First-principles data

compound	system	method	remark	estimated kinetic energy of outward center-of-mass motion of escaped HfF5 for a recoil of 16.41 eV [eV]
rearranged form of amorphous HfO2 with F, then modified (O replaced by 2 F: 0.8 per nm²)	recoil ejection of HfF from the surface, HfF kicked collectively along the outward normal, 2 Hf–O + 5 Hf–F bonds to the surface, Hf depth 1.77 Å below the top atom, cell area 1.19 nm², 0 K	r2SCAN molecular dynamics	not checked against measurements; it probably comes clear as an ion, and the cost of making it neutral is counted; may be off, as the trajectory didn't conserve energy well; a learned potential made the glass	0.28